{"formula": "monoclinic NaPb₂CrCl₈", "sg": "P2/m", "xc": "r2SCAN+U+rVV10", "separation of the two highest valence bands in the VBM spin channel [eV]": 0.15}
{"formula": "monoclinic Na₂(NH₃)₈P₃H₃", "sg": "P2₁/m", "xc": "r2SCAN+rVV10", "m_e* (9° from [101̄]) [m_0]": 0.73, "electron effective mass along b [m_0]": 0.79, "m_e* (11° from [101]) [m_0]": 1.4}
{"formula": "BaPd2InSn", "sg": "P4/nmm", "xc": "DFT (r2SCAN)", "Drude plasma energy ħΩ_p [eV]": 4.33, "rms band velocity at the Fermi level [×10⁵ m/s]": 6.30, "ρ·λ [×10⁻¹⁶ Ω m²]": 17.0, "minimum plasma frequency [eV]": 2.42, "largest principal value of ω_p [eV]": 5.02, "resistivity–mean free path product along the best axis [×10⁻¹⁶ Ω m²]": 12.8}
{"formula": "Cs2NaPuF6", "sg": "Fm-3m", "xc": "r2SCAN+U", "n(F 2p) per atom summed over filled states": 5.6, "DOS-weighted average of E − E_VBM over occupied F 2p states [eV]": -4.95}
{"formula": "triclinic Cu₂V₇S₁₂", "sg": "P1̄", "xc": "DFT (r2SCAN)", "mean atomic volume [Å^3/atom]": 16.6}
{"formula": "CmTa2O7", "sg": "C2/m", "xc": "DFT (r2SCAN)", "density of states at the Fermi level [per eV per atom]": 0.19}
{"formula": "tetragonal Sr₂Cu₆Ge₂P₃", "sg": "I4/mmm", "xc": "DFT (r2SCAN)", "interband part of Im ε(ω) at a photon energy of 0.5 eV": 45, "interband part of Im ε(ω) at a photon energy of 0.75 eV": 24, "interband part of Im ε(ω) at a photon energy of 1 eV": 20, "interband part of Im ε(ω) at a photon energy of 1.25 eV": 13, "interband part of Im ε(ω) at a photon energy of 1.5 eV": 8.2, "interband part of Im ε(ω) at a photon energy of 2 eV": 11}
{"formula": "PtAg2Au6", "sg": "C2/m", "xc": "DFT (r2SCAN)", "mean ε2 over 800–2500 nm (interband only, no Drude term)": 22}